At the RS-DDH level, Cd2HgBe2S5 (R3m) shows a theoretical band gap of 2.21 eV. According to MS0, SrAl2Si2O8 (strontium aluminosilicate) (P-3, no. 147) has a theoretical band gap of 5.63 eV.